- lead niobium oxide (PbNb$_2$O$_6$) (space group Pbcn): r2SCAN theoretical band gap 3.1 eV
- Y3Ga3Al2O12 (space group Ia-3d): HSE06 theoretical smallest valence-to-conduction band separation at the same k-point 5.74 eV
- sodium titanium oxide (NaTiO$_2$) (space group P6$_3$/mmc): r2SCAN, for the best-conducting or the mean polarisation energy of the lowest-lying plasmon mode for the most conducting or the mean polarization 2.00 eV
- Y4NiRh3BiTe3 (space group R3m), temperature: 600, bands: hse06, carriers: holes, doping: 19: strained cells' stresses (r2SCAN+rVV10) longitudinal elastic modulus (AMSET input) 172 GPa
- CrVO2(OH)2 (space group C2/m), temperature: 300: Boltzmann equation in r2SCAN+rVV10 average frequency-normalised phonon broadening at 300 K from r2SCAN including dispersion interactions 0.5 %, wave-like tunneling fraction of the lattice thermal conductivity at 300 K from the Boltzmann transport equation with r2SCAN 0.25 %
- CaY3Te3I2 (space group P3m1): r2SCAN+rVV10 photon-energy span of the hyperbolic band 0.66 eV, CIE 1976 a,b chroma 31, L* 56, redness (a*) 1, CIELAB b* 31, minimum plasma energy over polarizations 0.02 eV
- yttrium bismuth gold oxide (YBi$_7$Au$_4$O$_{18}$) (space group P1): DD-r2SCANH with spin-orbit coupling smallest vertical gap relative to the band gap E$_g$, both from DD-r2SCANH 0.27 eV
- As2Cl5 (space group P-1): r2SCAN electronic contribution to the dielectric constant from r2SCAN 3.16